First-principles data

Zn2Al2S5 (space group P2_1, no. 4) by r2SCAN → vibrational contribution to the free energy at 50 K 47 meV/atom, vibrational contribution to the free energy at 100 K 44 meV/atom, vibrational contribution to the free energy at 200 K 31 meV/atom, vibrational contribution to the free energy at 298 K 9 meV/atom, vibrational contribution to the free energy at 600 K -100 meV/atom, vibrational contribution to the free energy at 1000 K -302 meV/atom
Ba2RhTeO6 (space group R-3m, no. 166) by r²SCAN + spin-orbit coupling (remark: The undoped crystal's own electrons and holes change the coefficient by 10 μV/K or more up to 10¹⁸ per cm³ at 900 K, and the second set's often at heavier doping and lower temperature too. Those values hang on the gap, and on giving electrons and holes the same relaxation time. r2SCAN usually makes a gap too narrow. HSE06 gives these bands a gap of 1.47 eV) → intrinsic S at 600 K 534 μV/K, intrinsic S at 900 K 381 μV/K
weberite-type Y3TaO7 (space group C222_1, no. 20) by r2SCAN → elastic constant C11 181 GPa, elastic constant C12 76.9 GPa, elastic constant C13 109 GPa, elastic constant C22 296 GPa, elastic constant C23 111 GPa, elastic constant C33 321 GPa
Sr4BiO7 (space group P21) by r2SCAN → specific isochoric heat capacity c_v at T = 298 K 0.384 kJ/(kg K)
Ge2TeS (space group P21/m), at 300 K by r2SCAN → phonon thermal conductivity (κ_ph) 1.1 W/m-K, lattice contribution to thermal conductivity in the isotopically pure limit 1.1 W/m-K, lattice thermal conductivity of a polycrystal with 100 nm grains 1.1 W/m-K, lattice thermal diffusivity (D_lat) 0.72 mm²/s, isochoric volumetric heat capacity 1.58 MJ/(m³ K), anharmonic phonon linewidth as a percentage of phonon frequency (weighted by heat capacity) 6.2
Sr3Ca3TiS8 (space group R-3m, no. 166), T = 300 K by r²SCAN+rVV10 → phonon frequency below which 50% of the heat is carried for a grain size of 100 nm 63 cm^-1, phonon frequency below which 90% of the heat is carried for a grain size of 100 nm 172 cm^-1
YB6 (space group Pm-3m, no. 221) by r2SCAN → E_f -0.46 eV atom⁻¹
Zn2GeSiAs4 (space group I-4) by r2SCAN → root mean square atomic displacement (As, ∥ c, 298 K) 0.086 Å, rms thermal displacement of As atoms normal to the c axis at 298 K 0.085 Å